Computed values

Task: estimate the GGA-PBEsol result for a (110)-oriented surface of tetragonal TiRhCu [I4mm, #107] (11.1 Å film).
Answer: electron work function 4.55 eV

Q: What does GGA-PBEsol give for a (110)-oriented surface of tetragonal Sc2NiGa [P4/mmm, #123] (6.8 Å film)?
A: The electron work function is 3.85 eV.